First-principles data

Q: What does PBEsol give for Ru4Os5Ga3Al3Si9 (space group No. 2)?
A: The formation energy per atom is -0.54 eV/atom.

Task: estimate the Meep, on r²SCAN+U result for MoReO6 (space group No. 225).
Answer: WGP extinction ratio at 248 nm 17.1 dB and WGP transmittance at 248 nm 44 %

Q: What does a thermal average over PBEsol's bands (fitted to HSE06's, with spin-orbit coupling) give for K2Ge2O3 (space group R-3m) (carriers: both)?
A: The electron conductivity effective mass (HSE06) is 0.526 mₑ.

Task: estimate the r²SCAN+D4 result for WMo2B3 (space group No. 63).
Answer: ρ 11.04 g/cm^3, energy relative to competing phases 10 meV/atom and DOS at the Fermi level 0.42 per eV per atom

Task: estimate the Boltzmann equation in the hybrid HSE06 result for K2Na2BeP2 (space group No. 12) (temperature: 300).
Answer: average lattice thermal conductivity at 300 K from the Boltzmann transport equation (HSE06) 1.79 W m-1 K-1, smallest eigenvalue of κ_lat (HSE06, phonon BTE, T = 300 K) 1.47 W m-1 K-1, κL,max/κL,min at 300 K (HSE06, BTE) 1.41, mean relative phonon linewidth at 300 K (BTE, HSE06) 3.90 % and relative coherence contribution to the lattice thermal conductivity at 300 K (BTE, HSE06) 10.00 %

Q: What does r2SCAN give for SrNiH3 (space group No. 63)?
A: The bulk modulus K is 56 GPa.

Q: What does r²SCAN, with independent particles give for Pb3As2 (space group R-3m)?
A: The k_film(193 nm) is 1.68 and the film refractive index at 193 nm is 0.81.

Task: estimate the r2SCAN result for LiAlC (space group No. 216).
Answer: ρ 2.61 g/cm^3, energy relative to competing phases 30 meV/atom and crystal binding energy relative to isolated atoms 4.47 eV/atom